Calculated properties

When the (100) surface of Ga$_{2}$BAs$_{3}$ (I-4m2) (film thickness 7.5 Å) is calculated with HSE06, the computed energy gap is 0.77 eV.
When a 2D sheet of CdSbO$_{2}$F (P2$_{1}$/m) (thickness 1 layer) is calculated with TASK, the computed energy gap is 3.80 eV.
When the (10-10) surface of Ir$_{2}$B$_{3}$ (P6$_{3}$/mmc) (film thickness 8.0 Å) is calculated with r²SCAN+D3(BJ)-ATM, the computed energy gap is 0.00 eV.
We ran HISS on the (110) surface of SrZnSn$_{2}$ (P2$_{1}$/m) (film thickness 9.8 Å) and found that its computed energy gap is 0.00 eV.
When a thin film exposing the (10-10) face of Au$_{5}$Al (~13 Å slab cut parallel to the {11-20} planes of the hexagonal parent structure) is calculated with HISS, the computed energy gap is 0.00 eV.
We ran HSE06 on the (101) surface of CaLa$_{2}$Pd$_{2}$ (P4/mbm) (film thickness 12.7 Å) and found that its computed energy gap is 0.00 eV.
We ran PBEsol on the (110) surface of Sc$_{2}$ZrPd (P4/mmm) (film thickness 11.6 Å) and found that its computed energy gap is 0.00 eV.
When a 2D sheet of Ag$_{2}$RuBr$_{6}$ (R-3) (thickness 1 layer) is calculated with HISS, the computed energy gap is 1.66 eV.
When the (010) surface of Ga$_{2}$Al$_{3}$AsSb$_{4}$ (Cm) (film thickness 6.4 Å) is calculated with r²SCAN+D3(BJ)-ATM, the computed energy gap is 0.35 eV.
We ran r2SCAN on the (11-20) surface of Ga$_{2}$NAs (R3m) (film thickness 7.2 Å) and found that its computed energy gap is 0.80 eV.
When Mg$_{3}$HgSe$_{3}$Te (Pm) is calculated with r2SCAN, the computed energy gap is 1.45 eV.
We ran r2SCAN on the (11-20) surface of HfCuZn (P-6m2) (10.7 Å film) and found that its computed energy gap is 0.00 eV.